Simulation summary

At the r²SCAN level, the 96 O atoms in a-InGaZnO₄ at a low density of 5.24 g/cm³ (defect-free, quenched sample 5) (remark: such values missed their lab check; a learned potential made the glass) shows an average absolute nuclear quadrupole coupling constant C_Q of ¹⁷O across all sites of 4.03 MHz, a mean absolute value of C_Q (e²qQ/h) for ¹⁷O at the 62 sites bound to 3 metal centres of 4.80 MHz and a mean absolute value of C_Q (e²qQ/h) for ¹⁷O at the 33 sites bound to 4 metal centres of 2.57 MHz.

At the HSE06//r2SCAN+rVV10 level, initially bare Ge(100), with buckled dimers (p(2×2)), after adsorbing 9.4 F per nm² (1.28 nm² cell) (remark: a rebuilt layer, which a real surface needn't reach; r2SCAN+rVV10 missed its lab check on level shifts) shows a vacuum-referenced valence-band maximum (VBM) of the slab of -7.63 eV and a conduction band edge position of the slab vs. vacuum of -5.97 eV.

According to r2SCAN ΔSCF on r2SCAN+rVV10 geometries, an N atom (bonded to O, and to Ru of the surface) of intact adsorbed NO on Ru(0001), with a quarter layer of O in hcp hollows (2×2) (coverage 0.99 per nm²) has a N 1s core-level binding energy relative to EF (calibrated against one experimental peak) of 400.32 eV.

At the GGA-PBEsol level, scandium-doped wurtzite AlN, 16.7% of cation sites, column-ordered along the c direction (stress-free, Al40Sc8N48 cell) shows a piezoelectrically stiffened longitudinal sound velocity along the c axis of 9.72 km/s.

At the r²SCAN level, interstitial O in beta-Si3N4 (space group P63/m) (net spin 0 μB at charge 0 and 1 μB at charge -1) (remark: one charge is never the lowest (negative U); this method missed its lab check) shows an acceptor level (0/1-) above Ev of 1.71 eV and an acceptor level (0/1-) below Ec of 3.28 eV.

At the GGA-PBEsol level, a supported Sn_3 cluster on bare TiN(100) (lowest form found, unreacted with the surface) (remark: the same calculation in r2SCAN+rVV10 missed its lab check) shows an energy gain per atom on clustering of isolated adatoms (positive if clustering is favorable) of 0.26 eV and an energy required to detach a single atom from the cluster onto the bare surface as an isolated adatom of 0.20 eV.

According to r2SCAN+rVV10, AlN in the NaCl (B1) structure containing 8.33% calcium and 4.17% tantalum on the metal sites (stress-free, one quasi-random Al42Ca4Ta2N48 cell) has a V/N_cation of 17.72 Å³.

According to transition-state theory on rev-vdW-DF2//r2SCAN+rVV10, (dimethylamino)trimethylsilane adsorbed on hydroxylated monoclinic ZrO2(-111), with 4.5 bridging OH per nm² (1.33 nm² cell) (remark: not checked against measurements; includes a rearrangement of the surface) has an Arrhenius Ea for molecular desorption at 250 °C of 0.79 eV, a decadic logarithm of the molecular desorption rate constant in s⁻¹ at 150 °C of 9.6, a decadic logarithm of the molecular desorption rate constant in s⁻¹ at 250 °C of 11.5 and a decadic logarithm of the molecular desorption rate constant in s⁻¹ at 350 °C of 12.7.

According to DD-r2SCAN, interstitial H next to interstitial H in monoclinic HfO2 (space group P21/c) (net spin 1 μB at charge -1 and 0 μB at charge -2, in a metastable form at charge -1) (remark: one charge is never the lowest (negative U); it has rearranged away from the named sites; the pair isn't bound at some charges; such values missed their lab check) has a photon energy of vertical emission on electron capture at charge -1, if radiative of 1.19 eV and an optical ionization energy (vertical) for electron detrapping from charge -2 of 4.97 eV.

At the HSE06 on r2SCAN+rVV10 geometries level, zirconium-doped HfO₂ in the monoclinic P21/c structure (25% of cation sites, layer-by-layer filling of adjoining cation planes perpendicular to the ferroelectric phase's a axis) (stress-free, Hf24Zr8O64 cell) (remark: not checked against measurements) shows a highest occupied electronic level measured from that of the polar Pca2_1 structure, with energies lined up at the anions of 0.04 eV and a CBO with respect to the polar Pca21 phase, aligned at the anions of -0.38 eV.

At the harmonic transition-state theory on RPBE//rev-vdW-DF2 level, Rh(CH₃)Cl₂* dissociation into RhCl₂* and CH₃* on Rh(111) shows a lg(k_fwd/s⁻¹) at 200 °C of 7.2, a lg(k_fwd/s⁻¹) at 300 °C of 8.0, a lg(k_fwd/s⁻¹) at 400 °C of 8.6 and a common logarithm of the rate constant of the back reaction in s⁻¹ per site, at 300 °C and unit coverages of 8.4.

According to harmonic transition-state theory on RPBE//rev-vdW-DF2, the bond scission of adsorbed BH₂ that gives BH* and H* on molybdenum (321) has a lg(k_fwd/s⁻¹) at 200 °C of 10.2, a lg(k_fwd/s⁻¹) at 300 °C of 10.7, a lg(k_fwd/s⁻¹) at 400 °C of 11.1 and a common logarithm of the rate constant of the back reaction in s⁻¹ per site, at 300 °C and unit coverages of 8.9.